Simulation summary

| crystal | space group | system | functional | electronic density of states near the Fermi level (within about 0.2 eV) [states/eV per atom] | strain energy per atom [meV per atom] | axial stress under uniaxial loading (tensile positive) [GPa] |
|---|---|---|---|---|---|---|
| NiPt2CoGe4 | Pm, no. 6 | [100] axis strained uniaxially by -0.8% | r²SCAN | 0.366 | 0.524 | -1.218 |